First-principles data

1. gas-phase dissociative ionization e⁻ + AlH(nPr) → AlH⁺ + nPr + 2 e⁻: PBE0-D3(BJ)//ωB97X-D3(BJ) (remark: not checked against measurements) 0 K thermochemical threshold energy 9.97 eV
2. *Mo(CH$_2$CHCHCH$_2$)$_3$ → *Mo(CH$_2$CHCHCH$_2$)$_2$(CH$_2$CHCCH$_2$) + *H over Mo(110): rev-vdW-DF2 (remark: this method puts whole depositions too far uphill) reaction energy for separately adsorbed reactants and products -0.61 eV
3. amorphous InGaZnO4 (cooled at 3 K/ps), O atom (bonded to 2 In and 2 Zn; 3.80 Å from the defect) at interstitial H (charge -1; as a hydroxyl; nearest metals Ga at 2.4 Å, Ga at 2.5 Å, Zn at 2.5 Å, Ga at 2.8 Å and In at 2.8 Å): DFT-r2SCAN (remark: such values missed their lab check; a learned potential made the glass; the structure isn't a minimum in HSE06; metals trap two of the electrons, and in HSE06 such forms are almost never as stable as charge +1; includes a lasting rearrangement of the glass) C_Q (e²qQ/h) of ¹⁷O 2.54 MHz, EFG asymmetry parameter η 0.83
4. m-HfO$_2$($\bar{1}$11) fluorinated to 18.3 F per nm², ligand transfer F* + SOCl2 → Cl* + SOFCl, which hands Cl to a top Hf atom (originally bonded to 5 F and 3 O), surface unit cell of 1.31 nm²: r2SCAN+rVV10 (remark: other bonds change too; the starting site has a lower form; the surface is metastable, as it has a lower form) ZPE(TS) − ZPE(adsorbed state) -0.03 eV, difference in zero-point vibrational energy between the transition state and the separated reactants 0.01 eV, ZPE correction to the reaction energy (separated reactants → separated products) 0.00 eV
5. amorphous SiO2 with 4.1 OH per nm², reaction O-H* + MoO2Cl2 → O-MoO2Cl* + HCl at a full inhibitor layer of bis(dimethylamino)dimethylsilane (bound by SiMe2(NMe2)2 + H* → SiC4H12N* + C2H7N; 2.1 per nm²), 1.45 nm² cell: r2SCAN+rVV10 (remark: one patch of a glass that a learned potential made; the slab has a lower form) r‡(H–Cl) for the reacting atoms 1.44 Å, r‡(Mo–O) for the reacting atoms 2.03 Å, r‡(O–H) for the reacting atoms 1.34 Å, r‡(Mo–Cl) for the reacting atoms 2.92 Å
6. non-crystalline In–Ga–Zn oxide with [In]:[Ga]:[Zn] = 4:1:1, Zn atom (bonded to 5 O at 1.89 to 2.18 Å), defect-free, melt-quenched sample 3: HSE06 on r2SCAN geometries (remark: such values missed their lab check; a learned potential made the glass) QCC C_Q for Zn-67 -16.5 MHz
7. TaF5 adsorbed on bare α-Al2O3(0001), coverage 0.73 per nm², intact: RPBE-D3//r2SCAN+rVV10 (remark: not checked against measurements; counts from the monomer, though the vapour can be largely dimers) binding energy to the surface (negative if bound) -3.50 eV
8. gas-phase dissociative electron attachment e⁻ + MoCl3(OtBu) → MoCl3 + OtBu⁻: B2GP-PLYP-D3(BJ)//ωB97X-D3(BJ) (remark: not checked against measurements) 0 K thermochemical threshold energy 1.90 eV
9. otherwise hydrogen-covered silicon (001)-(2×1) surface, reaction SiH2Cl* → SiH* + HCl(g) (elimination from an adsorbed fragment; the group's Cl leaves with one of its own H atoms) at the two atoms of one dimer (Ge-SiH2Cl and Ge-H), surface cell area 2.36 nm²: ωB97M-V//r2SCAN+rVV10 (remark: not checked against measurements) activation energy from the start of the reaction path 3.19 eV, reverse activation energy from the adsorbed products 0.48 eV, energetic span δE, max(E$_j$ − E$_i$) with state j after state i, desorption included 3.19 eV
10. Ru(0001) (clean surface), surface Ru atom (bonded to 9 Ru, and to N of the adsorbate; 0.1 Å above the adsorbate-free surface's top heavy atom) beside reacted SiH2(NEt2)2 (split into C8H20N2Si (on Ru) and 2 × H (on Ru)), coverage = 0.63/nm2: PBEsol ΔSCF on r2SCAN+rVV10 geometries (remark: its lab check passed, but had no case like this; other products may be lower) Ru 3d5/2 binding energy (referenced to the Fermi level, calibrated to one measured line) 279.83 eV, binding energy offset of the ruthenium 3d5/2 photoemission peak from the substrate's own peak -0.16 eV
11. gas-phase dissociative electron attachment e⁻ + AlCl(SMe) → Al(SMe) + Cl⁻: CCSD(T)//ωB97X-D3(BJ) (remark: not checked against measurements) 0 K thermochemical threshold energy -0.22 eV
12. non-crystalline In–Ga–Zn oxide with [In]:[Ga]:[Zn] = 4:2:3, O atom (bonded to 2 In and 1 Ga; 3.27 Å from the defect) at an O vacancy holding two H (charge +2; as one H on metal and a hydroxyl; the missing O was bonded to 3 In; nearest metals In at 2.1 Å, In at 2.5 Å, Zn at 2.8 Å, In at 2.9 Å and Zn at 3.4 Å): DFT-r2SCAN (remark: such values missed their lab check; a learned potential made the glass) C_Q (e²qQ/h) of ¹⁷O 5.28 MHz, EFG asymmetry parameter η 0.09
13. substitutional C at the Si site 4.4 Å below the Co/Si-terminated CoSi(100) surface: r2SCAN+rVV10 on rescaled rev-vdW-DF2 geometries (remark: the same calculation in rev-vdW-DF2 missed its lab check on pure metals; the slab may have a lower magnetic state; the clean slab may be magnetic) ΔE$_{sub}$ for C replacing Si, with μ(C) = E(CH$_4$, gas) − 2 E(H$_2$, gas) and μ(Si) = E(solid Si) per atom 5.23 eV
14. amorphous SiBCN (hydrogen content 8 at.%, cell composition Si$_{28}$B$_{24}$N$_{54}$C$_8$H$_{10}$), reaction Si-N + NH3 → Si-NH2 + H-N of one molecule with one Si-N bond, final state of the reaction at one typical site: 1.75 Å bond, attacked Si with 4 N neighbors, leaving N with 3 Si neighbors, angles to the bond 99° and 125°: r2SCAN+rVV10 (remark: the glass is a bond-switching model; the attacked bond doesn't fully break; the search may have missed a lower form) internuclear distance r between the attacked silicon and the leaving nitrogen 1.85 Å, distance from the molecule-derived N to the attacked Si site 1.83 Å, N–H distance (N from the molecule, H the transferred atom) 2.64 Å, distance d(N–H) between the leaving and transferred atoms 1.03 Å
15. B19 Mg$_{0.5}$Cd$_{0.5}$, at the r2SCAN equilibrium geometry, lattice constants ordered b < a < c: LAK ballistic conductance per unit area across the (001) plane 0.512 ×10¹⁵ S/m², ballistic conductance per unit area across the (100) plane 0.531 ×10¹⁵ S/m², ballistic conductance per unit area across the (010) plane 0.602 ×10¹⁵ S/m², ballistic conductance per unit area across the (110) plane 0.600 ×10¹⁵ S/m², ballistic conductance per unit area across the (101) plane 0.526 ×10¹⁵ S/m², ballistic conductance per unit area across the (011) plane 0.571 ×10¹⁵ S/m²
16. the gas-phase dissociative ionization e⁻ + InMe3(PH3) → InMe2(PH3)⁺ + CH3 + 2 e⁻: PBE0-D3(BJ)//ωB97X-D3(BJ) (remark: not checked against measurements) 0 K thermochemical threshold energy 7.88 eV